Computed values

[optB86b-vdW on r2SCAN geometries] RuTi (Pm-3m), vacancy-assisted chromium migration, substitutional on the Ti site, paired with V_Ti (remark: not checked against measurements): binding energy of the solute–vacancy pair (positive values mean binding) = 0.05 eV
[HSE06-D3(BJ)//r2SCAN+rVV10] (10-14) CoCl2 with one additional CoCl2 unit, reaction Co* + 2 Cl* + HCOOH(g) → CoCl(HCOO)(g) + HCl(g) at the added Co atom (originally bonded to 4 Cl), surface unit cell of 1.49 nm² (remark: r2SCAN+rVV10 missed its lab check on which materials etch): overall reaction energy, normalised to the number of atoms removed = 1.67 eV
[DFT-HSE06] interstitial O near the interface of HfO2/SiO2 on Si(110), 1.6 Å into the amorphous HfO2 from interface 3, the second interface of SiO2 with HfO2, bonded to 2 Hf + 1 O at charge 0, bonded to 3 Hf at charge -2, Fermi level at the VBM of Si, against O2 molecules (remark: one site in one model; the defect moves or rebonds away from this site; not checked against measurements): E_f (q = -2) = 0.19 eV
[HSE06 ΔSCF on r2SCAN geometries] wurtzite AlN (P63mc), Ca on Al's site next to a vacancy of N, charge 0, atom: N with 3 Al at 1.83 to 1.84 Å and 1 Ca at 2.20 Å, 2.2 Å from the defect (remark: such values missed their lab check): N 1s BE shift vs. pristine crystal = -1.03 eV